First-principles data

compound; symmetry; functional; result
P-phase copper(I) tetrathiomolybdate; -; r2SCAN+rVV10 shifted to the HSE06 gap; "n_∞ 2.71; high-frequency relative permittivity 7.33; RI at 589 nm 3.10; optical birefringence (λ → ∞) 0.325; Δn(589 nm) 0.424; absorption threshold for vertical transitions at α = 1 μm⁻¹ 2.35 eV"
Ag3ClF2; Pmmn; r2SCAN shifted to the HSE06 gap; "n_∞ 2.01; high-frequency relative permittivity 4.06; RI at 589 nm 2.09; optical birefringence (λ → ∞) 0.029; Δn(589 nm) 0.026; absorption threshold for vertical transitions at α = 1 μm⁻¹ 3.36 eV"
Li3CeSc2Se6; C2/m; r2SCAN shifted to the HSE06 gap; "n_∞ 2.31; high-frequency relative permittivity 5.35; RI at 589 nm 2.41; optical birefringence (λ → ∞) 0.111; Δn(589 nm) 0.135; absorption threshold for vertical transitions at α = 1 μm⁻¹ 2.78 eV"
PbZnSn2Cl8; P-1; r2SCAN shifted to the HSE06 gap + spin-orbit coupling; "n_∞ 2.16; high-frequency relative permittivity 4.65; RI at 589 nm 2.26; optical birefringence (λ → ∞) 0.138; Δn(589 nm) 0.176; ν_d 14"
FrHg3Cl7; C2/m; r2SCAN+rVV10 shifted to the HSE06 gap; "n_∞ 1.93; high-frequency relative permittivity 3.72; RI at 589 nm 1.98; optical birefringence (λ → ∞) 0.279; Δn(589 nm) 0.310; ν_d 23"
NaMg4Bi3; R-3m; r2SCAN+rVV10 shifted to the HSE06 gap; "n_∞ 3.44; high-frequency relative permittivity 11.9; RI at 589 nm 4.14; optical birefringence (λ → ∞) 0.135; Δn(589 nm) 0.192; absorption threshold for vertical transitions at α = 1 μm⁻¹ 1.20 eV"
Ba3PtAl10O20; C2/m; r2SCAN shifted to the HSE06 gap; "n_∞ 1.75; high-frequency relative permittivity 3.05; RI at 589 nm 1.77; optical birefringence (λ → ∞) 0.038; Δn(589 nm) 0.042; ν_d 51"
GdVO4; I41/amd; r2SCAN shifted to the HSE06 gap; "n_∞ 2.05; high-frequency relative permittivity 4.20; RI at 589 nm 2.10; optical birefringence (λ → ∞) 0.161; Δn(589 nm) 0.175; ν_d 28"